Calculated properties

zinc at the Σ5 (310)[001] symmetric tilt grain boundary in bcc tungsten, most stable interstitial site, one solute atom per 0.79 nm²; DFT-r2SCAN (remark: this method missed its lab check); energy of the segregated solute minus that of the solute on a substitutional site in bulk W: 0.04 eV